Within DFT-r2SCAN, an O atom (bonded to 2 In and 2 Zn; 3.45 Å from the defect) at an O vacancy holding one H (charge +1; as H on metal; the missing O was bonded to 1 In and 3 Zn; nearest metals Zn at 1.7 Å, In at 1.9 Å, Zn at 2.2 Å, Zn at 2.7 Å and In at 3.3 Å) in amorphous In-Zn oxide (In:Zn = 1:2) (remark: such values missed their lab check; a learned potential made the glass) is found to have a ¹⁷O quadrupolar coupling constant C_Q of -2.86 MHz and an EFG asymmetry parameter η of 0.43.
Within HSE06 on r2SCAN geometries, an In atom (bonded to 5 O; 3.97 Å from the defect) at interstitial H (charge -1; as H on metal; nearest metals In at 1.9 Å, In at 2.2 Å, Ga at 2.9 Å, Zn at 2.9 Å and In at 3.1 Å) in amorphous In-Ga-Zn oxide (In:Ga:Zn = 10:1:1) (remark: such values missed their lab check, which had only other elements; a learned potential made the glass; usually not the lowest form at this charge) is found to have a ¹¹⁵In C_Q of -214 MHz.